DFT results

When Ru2Ni (space group No. 189) is calculated with r2SCAN meta-GGA, the theoretical E_g is 0.00 eV.